Simulation summary

* Ca3PtSb2 [Pnma, No. 62]: r2SCAN+rVV10 crystal density 5.66 g cm⁻³, E_compound − E_competing phases 6 meV/atom, E_coh 4.21 eV/atom
* ordered CdSe0.8S0.2 [Cmc2_1, No. 36]: r2SCAN+rVV10 crystal density 5.46 g cm⁻³, E_compound − E_competing phases 2 meV/atom, E_coh 2.79 eV/atom
* copper barium tin sulfide [Ama2, No. 40]: r2SCAN+rVV10 crystal density 4.61 g cm⁻³, E_compound − E_competing phases -7 meV/atom, E_coh 4.26 eV/atom [experimental value: BaCu2SnS4 (trigonal, P31): density 4.582 g/cm³ (X-ray density from lattice parameters)]
* Ge3Te4 [R-3m]: r2SCAN+rVV10 crystal density 6.32 g cm⁻³, E_compound − E_competing phases 29 meV/atom, E_coh 3.18 eV/atom, electronic density of states at the Fermi level N(EF) 0.62 per eV per atom